According to r2SCAN+rVV10, a gain peak (mostly the C-C stretch of CH bonded to two C and Hf) in the infrared difference spectrum (after less before, reacting groups only, field normal to the surface, 20 cm-1 line width) of the step O-H* + Hf(MeCp)2Me(OMe) → O-Hf(MeCp)Me(OMe)* + MeCpH on Q³ α-cristobalite SiO2(101) surface (4.9 SiOH nm⁻²) (1.6 nm² cell) (remark: such values missed their lab check in r2SCAN+rVV10; the product may have lower forms) has a harmonic wavenumber of 1522 cm-1.